Simulation summary

formula & system & theory & remark & result \\
\hline
the reaction HCHO* → HCO* + H* on Ru(0001) precovered with 1.3 dmbd per nm² & 1.59 nm² cell, dmbd: 2,3-dimethylbutadiene & RPBE//rev-vdW-DF2 & the clean surface's cell may differ in width & E$_{TS}$(covered) − E$_{TS}$(clean), both relative to the gas phase 0.07 eV \\
reaction Ni(dmap)2* → Ni(CH3N(CH3)CHCH(CH3)O)(dmap)* + H* on Ni/Si-terminated NiSi(111) & dmap: 1-dimethylamino-2-propoxide & RPBE//rev-vdW-DF2 & this method puts whole depositions too far uphill & reaction energy for separately adsorbed reactants and products 0.56 eV \\
α-cristobalite SiO2(101) with 4.9 single silanols per nm² & band of the O-C stretch of CH bonded to two C and O (mixed with the rock of CH3 bonded to C; the higher in wavenumber of 2 such; one mode per cell) at the reacting site after the step O-SiMe3* + [AlMe2(OiPr)]2 → O-Al2Me3(OiPr)2* + SiMe4 (earlier: SiMe3(NMe2) binds at O-H and loses NMe2 as HNMe2), 1.6 nm² cell & r2SCAN+rVV10 & not checked against measurements; the product may have lower forms & I$_{IR}$ per cell (E ⊥ surface) 8.9 km/mol \\
Si(111):H (1 H per top Si) + 3.5 HF/nm² & recoil ejection of SiH2F from the surface, entire SiH$_{2}$F fragment knocked perpendicularly away from the surface, initially held by 1 Si–Si bond with its Si atom 0.64 Å lower than the highest atom, lateral cell area 1.15 nm², 0 K & r2SCAN & - & length of its Si-Si bond to the surface (before the kick) 2.35 Å; length of the group's internal Si-F bond before the kick 1.61 angstrom; mean r(Si-H) in the group before the kick 1.48 angstrom; sum of Bader charges over the group's atoms prior to recoil -0.06 e \\